Calculated properties

crystal  space group  case  method  remark  energy of substitution [eV]
Co7Al12  No. 2  Zn_Al (site 4 of 6), 1 in 24  PBEsol  -  0.9
černýite (Cu2CdSnS4)  -  I_S, 1 in 16  r2SCAN-L  doubtful: it includes the strain energy of another functional's geometry  1.2
BaZn3P3  No. 223  In_Zn, 1 in 12  PBEsol  -  0.3
Rb2SrCdAs2  No. 115  Li_Cd, 1 in 4  r2SCAN+D3(BJ)  -  0.6
MAX-phase Ta2GaC  -  Sn_Ga, 1 in 8  HSE06  -  0.8
V2Pt2SSe7  No. 6  I_Se (site 2 of 7), 1 in 14  r2SCAN  doubtful: it includes the strain energy of another functional's geometry  -0.1
beta-Li3TaO4  -  vanadium at the tantalum position, 1 in 4  PBEsol  -  1.8
Fe2CoGa  P4/mmm  Sn substituting for Ga, 1 in 8  PET-OMat-S (machine-learned potential)  -  0.9
InGaAs2  Pmm2  S substituting for As (next to 3 Ga and 1 In), 1 in 12  PBEsol  doubtful  0.0
Ru3PtAl4  No. 47  Ge_Al (next to 6 Al, 2 Pt and 6 Ru), 1 in 16  PBEsol  -  0.6
BaMg2Ag2Ga2  No. 166  Al_Ga, 1 in 8  r2SCAN  -  0.4
SrZn2Al5  No. 71  Ga_Al (7-fold site), 1 in 20  HSE06  -  -0.1
WSi5C6  No. 3  P_C (next to 3 Si and 1 W), 1 in 12  PET-OMAD-S (machine-learned potential)  -  1.1
Nb2Co8NiAl  No. 156  Fe_Co (site 4 of 4), 1 in 24  PET-OMat-S (machine-learned potential)  -  0.0
Au6CuInSn8  P-3m1  Bi substituting for Sn (site 2 of 4), 1 in 24  LDA  doubtful: it includes the strain energy of another functional's geometry  0.4
IrSn  No. 164  Cd_Ir, 1 in 18  r2SCAN+SOC  doubtful: it includes the strain energy of another functional's geometry  0.5
ordered Si0.5Ge0.25Sn0.25  No. 42  In_Si, 1 in 16  r2SCAN  doubtful  0.2
Rh3BSn  No. 140  Sb_Sn, 1 in 6  rMS-RPBEl  doubtful: it includes the strain energy of another functional's geometry  0.4
monoclinic InVO4  No. 12  Ta_V (site 1 of 2), 1 in 4  r2SCAN  -  -1.3
NbIr  No. 51  Zr_Nb (site 1 of 2), 1 in 12  MACE-MPA-0 (machine-learned potential)  -  -0.3
lithium niobite (LiNbO2)  -  Ca_Li, 1 in 8  PBEsol  -  1.4
HfMoSn2Se8  -  Ga_Sn in a sheet, 1 in 6  PBEsol  doubtful: the cells may differ in a second way, such as a distortion that only some of them made, so their differences needn't come from the stated change  0.0
Ba2MgAl7  No. 115  Pb_Mg, 1 in 4  PET-OMat-S (machine-learned potential)  -  0.1
LiVSe2  R3m  Sn substituting for V, 1 in 7  r2SCAN+rVV10  doubtful: it includes the strain energy of another functional's geometry  1.4
GeSi3  P-4m2  Co substituting for Si (site 3 of 4), 1 in 24  r2SCAN+rVV10  -  1.9
InGa3N4  Pmm2  O substituting for N (next to 2 Ga and 2 In), 1 in 16  r2SCAN  doubtful  -1.6
TaPt2Se5Te  No. 8  Sb_Te, 1 in 6  rVV10  -  0.5
ZnIn2S2Se2  No. 1  I_Se (site 2 of 2), 1 in 10  PET-OMat-S (machine-learned potential)  -  0.4
cubic Laves phase YCo2  -  Zr_Y, 1 in 8  SevenNet-l3i5 (machine-learned potential)  -  -0.3
Cd5Hg3Se4Te4  No. 6  Ag_Hg (site 1 of 3), 1 in 6  optB86b-vdW  doubtful: it includes the strain energy of another functional's geometry  0.5
Ti3IrCo2  No. 123  Pt_Co, 1 in 8  PBEsol  doubtful  -0.8
hexagonal BaTiO3  P63/mmc  Sc substituting for Ti (site 1 of 2), 1 in 6  PBEsol  doubtful: the cell's symmetry or starting geometry may have kept it from a lower structure  1.3